Calculated properties

Formula  System  Functional  Remark  Result
H–Li pair (neutral atoms, isolated)  most stable electronic state found, E = 0 for the dissociated atoms  scalar-relativistic MP2  not checked against measurements  interatomic potential at 0.05 Å 691.7 eV; interatomic potential at 0.07 Å 451.4 eV; interatomic potential at 0.1 Å 277.1 eV; interatomic potential at 0.125 Å 199.7 eV; interatomic potential at 0.15 Å 150.8 eV; interatomic potential at 0.2 Å 94.73 eV
Zn–Ag pair (neutral atoms, isolated)  most stable electronic state found, E = 0 for the dissociated atoms  scalar-relativistic PBE0  not checked against measurements  interatomic potential at 0.7 Å 637.5 eV; interatomic potential at 0.8 Å 388.1 eV; interatomic potential at 0.9 Å 244.5 eV; interatomic potential at 1 Å 156.6 eV; interatomic potential at 1.1 Å 100.9 eV; interatomic potential at 1.2 Å 63.96 eV
an isolated pair of neutral Ca and Co atoms  lowest electronic state found, relative to the separate atoms  scalar-relativistic CCSD(T)  not checked against measurements  interatomic potential at 0.2 Å 10133.9 eV; interatomic potential at 0.25 Å 6271.6 eV; interatomic potential at 0.3 Å 4025.6 eV; interatomic potential at 0.35 Å 2696.6 eV; interatomic potential at 0.4 Å 1887.9 eV; interatomic potential at 0.45 Å 1375.2 eV
K–Kr pair (neutral atoms, isolated)  most stable electronic state found, E = 0 for the dissociated atoms  scalar-relativistic PBE0  not checked against measurements  interatomic potential at 0.6 Å 731.6 eV; interatomic potential at 0.7 Å 459.4 eV; interatomic potential at 0.8 Å 304.4 eV; interatomic potential at 0.9 Å 205.7 eV; interatomic potential at 1 Å 139.4 eV; interatomic potential at 1.1 Å 96.30 eV
an isolated pair of neutral B and Cl atoms  lowest electronic state found, relative to the separate atoms  scalar-relativistic MP2  not checked against measurements  interatomic potential at 1.3 Å -1.276 eV; interatomic potential at 1.4 Å -3.540 eV
Li–Pb pair (neutral atoms, isolated)  most stable electronic state found, E = 0 for the dissociated atoms  scalar-relativistic LDA  not checked against measurements; lacks spin-orbit coupling, which matters here  interatomic potential at 1.3 Å 12.00 eV; interatomic potential at 1.4 Å 8.091 eV; interatomic potential at 1.5 Å 5.424 eV; interatomic potential at 1.6 Å 3.445 eV; interatomic potential at 1.8 Å 0.768 eV; interatomic potential at 2 Å -0.627 eV
Rb–Cs pair (neutral atoms, isolated)  most stable electronic state found, E = 0 for the dissociated atoms  scalar-relativistic PBE0  not checked against measurements  interatomic potential at 2.4 Å 3.459 eV; interatomic potential at 2.6 Å 1.940 eV; interatomic potential at 2.8 Å 1.090 eV; interatomic potential at 3 Å 0.581 eV; interatomic potential at 3.25 Å 0.183 eV; interatomic potential at 3.5 Å -0.078 eV
Kr–Lu pair (neutral atoms, isolated)  most stable electronic state found, E = 0 for the dissociated atoms  scalar-relativistic Hartree-Fock  not checked against measurements  interatomic potential at 0.8 Å 533.6 eV; interatomic potential at 0.9 Å 336.3 eV; interatomic potential at 1 Å 218.1 eV; interatomic potential at 1.1 Å 145.5 eV; interatomic potential at 1.2 Å 99.19 eV; interatomic potential at 1.3 Å 69.37 eV
an isolated pair of neutral Al and Sr atoms  lowest electronic state found, relative to the separate atoms  scalar-relativistic r²SCAN  not checked against measurements  interatomic potential at 0.2 Å 9324.9 eV; interatomic potential at 0.25 Å 5790.5 eV; interatomic potential at 0.3 Å 3771.2 eV; interatomic potential at 0.35 Å 2580.2 eV; interatomic potential at 0.4 Å 1846.4 eV; interatomic potential at 0.45 Å 1368.3 eV
He–Kr pair (neutral atoms, isolated)  most stable electronic state found, E = 0 for the dissociated atoms  scalar-relativistic r²SCAN  this method missed its lab check on noble gases' repulsion below 80 eV  interatomic potential at 0.3 Å 629.1 eV; interatomic potential at 0.35 Å 451.4 eV; interatomic potential at 0.4 Å 336.0 eV; interatomic potential at 0.45 Å 254.7 eV; interatomic potential at 0.5 Å 194.7 eV; interatomic potential at 0.6 Å 116.6 eV
Be–Ba pair (neutral atoms, isolated)  most stable electronic state found, E = 0 for the dissociated atoms  scalar-relativistic LDA  not checked against measurements  interatomic potential at 0.4 Å 903.2 eV; interatomic potential at 0.45 Å 674.5 eV; interatomic potential at 0.5 Å 511.4 eV; interatomic potential at 0.6 Å 302.7 eV; interatomic potential at 0.7 Å 187.1 eV; interatomic potential at 0.8 Å 121.8 eV
Lu–Os pair (neutral atoms, isolated)  most stable electronic state found, E = 0 for the dissociated atoms  scalar-relativistic Hartree-Fock  not checked against measurements  interatomic potential at 0.45 Å 7155.6 eV; interatomic potential at 0.5 Å 5025.4 eV; interatomic potential at 0.6 Å 2546.0 eV; interatomic potential at 0.7 Å 1365.8 eV; interatomic potential at 0.8 Å 769.6 eV; interatomic potential at 0.9 Å 445.3 eV
Ca–Os pair (neutral atoms, isolated)  most stable electronic state found, E = 0 for the dissociated atoms  scalar-relativistic CCSD(T)  not checked against measurements  interatomic potential at 0.7 Å 647.8 eV; interatomic potential at 0.8 Å 380.4 eV; interatomic potential at 0.9 Å 227.1 eV
Rh–W pair (neutral atoms, isolated)  most stable electronic state found, E = 0 for the dissociated atoms  scalar-relativistic PBE0  not checked against measurements; lacks spin-orbit coupling, which matters here  interatomic potential at 1.8 Å -0.822 eV; interatomic potential at 2 Å -2.643 eV
La–Ir pair (neutral atoms, isolated)  most stable electronic state found, E = 0 for the dissociated atoms  scalar-relativistic r²SCAN  not checked against measurements  interatomic potential at 0.4 Å 9053.9 eV; interatomic potential at 0.45 Å 6309.3 eV; interatomic potential at 0.5 Å 4547.1 eV; interatomic potential at 0.6 Å 2504.6 eV; interatomic potential at 0.7 Å 1430.6 eV; interatomic potential at 0.8 Å 852.7 eV
Zr–Cd pair (neutral atoms, isolated)  most stable electronic state found, E = 0 for the dissociated atoms  scalar-relativistic r²SCAN  not checked against measurements  interatomic potential at 0.7 Å 954.6 eV; interatomic potential at 0.8 Å 567.0 eV; interatomic potential at 0.9 Å 342.9 eV; interatomic potential at 1 Å 214.8 eV